Compound & Space group & Case & Functional & Remark & Result & measured \\
\hline
FeSbO₄ & No. 109 & - & r²SCAN+U & - & net spin moment 0.0 μB per atom & - \\
Sm₂Tc₃Si₄ (samarium technetium silicide) & No. 14 & - & r²SCAN & 4f moments left out & net spin moment 0.0 μB per atom & - \\
Ba₃Er₄O₉ (barium erbium oxide) & No. 155 & (101̄7) slab & r²SCAN & - & surface formation energy 1.1 J/m2 & - \\
Sr₂Au₃As (strontium gold arsenide) & No. 44 & (120) slab & r²SCAN & - & WF 3.3 eV & - \\
ZrNi2Be3 & P6/mmm & wavelength: 539, thickness: 10 & r²SCAN+rVV10, for the best-conducting or the mean polarisation & above a zero of ε1 at 4.23 eV that is too damped to count & first plasmon energy Ep (best-conducting or mean polarisation) 18.37 eV & - \\
ordered BeSiAs₀.₅P₁.₅ & No. 5 & - & a thermal average over PBEsol's bands (fitted to HSE06's) & - & electron effective mass for conductivity calculations 0.38 m0 & - \\
η-Ni₂Nb₃Si & - & - & r²SCAN & - & D_calc 8.12 g/cc; formation energy ΔEcp relative to the most competing phases 56 meV/atom; cohesive energy per atom 5.97 eV/atom; total density of states (TDOS) at EF 0.71 per eV per atom & - \\
Y3AlS6 & Cmc21 & - & phonons at Γ and the response to a field (r²SCAN+rVV10) & - & static dielectric constant used in AMSET 12.1; effective polar optical phonon energy 40 meV & - \\
CoCu₂SiO₅ & No. 4 & - & r²SCAN+U & - & bulk modulus K 124 GPa & - \\
In₅Bi₂Te (indium bismuth telluride) & No. 8 & - & r²SCAN+rVV10, with independent particles & - & k_film(193 nm) 1.98; film RI at 193 nm 0.67 & - \\
Fe₂BaOS₂ & No. 59 & - & r²SCAN & - & modulus of rigidity (G) 29 GPa; E 73 GPa & - \\
ordered In₀.₁₂₅Al₀.₈₇₅Sb & No. 216 & temperature: 300 & PBEsol & - & κ_lat,c (300 K, BTE, PBEsol) 20.49 W/m-K & - \\
SrLa3Te4 & Cmmm & - & r²SCAN & - & calculated Eg 0.0 eV & - \\
CdI2-type TiTe₂ & - & - & optB86b-vdW & - & D_calc 6.34 g/cc; formation energy ΔEcp relative to the most competing phases -28 meV/atom; total density of states (TDOS) at EF 0.50 per eV per atom & density 6.34 g/cm³ (hexagonal) \\
WCo3 & P-6m2 & (11-21) surface & r²SCAN & - & surface formation energy 2.2 J/m2 & - \\
Sr₂ZnOsO₆ (strontium zinc osmium oxide) & No. 14 & gap: HSE06, wavelength: 193, period: 100, width: 30, height: 150 & r²SCAN, with independent particles & - & film RI at 193 nm 2.28; k_film(193 nm) 0.84 & - \\
Ba₂V₃O₉ (barium vanadium oxide) & No. 4 & - & r²SCAN+U & - & energy release (−ΔE) for reaction with water ice 0.39 eV per molecule & - \\
InO (indium oxide) & No. 139 & temperature: 300 & HSE06 & - & HSE06 κph(300 K) along the crystallographic c axis from the Peierls–Boltzmann equation 20.24 W/m-K & - \\
Nb3Se2 & I4/mmm & - & optB86b-vdW & - & D_calc 7.45 g/cc; formation energy ΔEcp relative to the most competing phases 24 meV/atom; total density of states (TDOS) at EF 0.40 per eV per atom & - \\
3R-NiAgO₂ & No. 166 & - & r²SCAN & - & D_calc 7.29 g/cc; formation energy ΔEcp relative to the most competing phases -43 meV/atom; cohesive energy per atom 4.11 eV/atom; total density of states (TDOS) at EF 0.41 per eV per atom & - \\
hexagonal TiBaS₃ & No. 194 & - & r²SCAN+rVV10, from the Fermi surface & - & mean plasma frequency 0.56 eV & - \\
Sr2Ca2As2O & I4/mmm & - & r²SCAN+rVV10 & - & formation energy per atom -2.0 eV/atom & - \\
SnS (tin sulfide) & No. 62 & - & Boltzmann equation in r²SCAN+rVV10 & - & off-diagonal fraction κOD/κL at 300 K (BTE, r2SCAN) 4.53 %; lattice thermal conductivity anisotropy ratio κ_max/κ_min at 300 K (BTE, r2SCAN) 2.92; lattice thermal conductivity along the least conductive direction at 300 K (dispersion-corrected r2SCAN) 1.433 W/m-K; mean relative phonon linewidth at 300 K (dispersion-corrected r2SCAN) 2.2 %; κl,avg (300 K, phonon BTE, r2SCAN) 2.47 W/m-K & thermal conductivity 3.03 W/(m K) (single crystal, 298 K, lattice part, before Se alloying) \\
VMn₂B₄ (vanadium manganese boride) & No. 71 & - & r²SCAN & - & site magnetic moment (max.) 2.28 μ_B; saturation magnetisation μ_0M_s 0.93 T; magnitude of the spin polarisation of the Fermi-level density of states 20 %; ferromagnetic stabilization energy relative to the lowest competing magnetic order 60 meV per magnetic atom & - \\